Computed values

compound  symmetry  system  observed  functional  remark  result
ordered CuIn0.5Al0.5O2  P-3m1, no. 164  -  -  r2SCAN  doubtful: it includes the strain energy of another functional's geometry  formation enthalpy -1.72 eV per atom
Ge7S3Se4  R3m, no. 160  R3m site ordering, fraction of unlike pairs = 43%  -  PBE  -  calculated lowest direct bandgap 0.555 eV
TaN  I4_1md, no. 109  (001) in-plane biaxial strain of +1%  unstrained TaN (phase not stated): density = 13800 kg/m³  r2SCAN  -  length of lattice vector a 2.935 angstrom; cell parameter along the c axis 10.21 angstrom; ρ 14.73 g/cc; mean distance to the closest neighbouring atom 2.236 angstrom; minimum distance from N to its nearest neighbors 2.236 angstrom; longest N–neighbour distance in the first coordination sphere 2.262 angstrom
TiVSi4  Amm2  -3% uniaxial strain along [001]  -  PBEsol  -  electronic DOS in a window of about ±0.2 eV centered on the Fermi energy 0.522 states/eV per atom
Zn4Mg2SSe5  P3m1, no. 156  -  -  MACE-MPA-0+D3(BJ) (machine-learned potential)  -  formation enthalpy -0.88 eV per atom
ordered Mg0.25Zn0.75S0.5Se0.5  P3m1, no. 156  -  -  GLLB-SC  -  orientationally averaged effective hole mass (harmonic average) 0.400 mₑ
Sn2CuAu  Imm2, no. 44  (100) in-plane biaxial strain of +3%  -  PBE  -  length of lattice vector a 4.201 angstrom; unit cell dimension b 11.02 angstrom; cell parameter along the c axis 7.661 angstrom; ρ 9.329 g/cc; mean distance to the closest neighbouring atom 2.740 angstrom; minimum distance from Au to its nearest neighbors 2.753 angstrom
ordered Ba0.5Sr0.5ZrO3  Pmm2, no. 25  +2.4% uniaxial deformation along [001]  -  LDA  doubtful  orientationally averaged effective hole mass (harmonic average) 1.792 mₑ